First-principles data

an excess Cu atom in non-crystalline Ti37Al27C36 (seeded in the largest open-volume sites and relaxed, site-averaged) was studied in PBEsol on r2SCAN geometries (remark: not checked against measurements; a learned potential made the glass; an estimate, as the glass settled further at some sites), where its solution energy relative to bulk Cu equals -0.14 eV.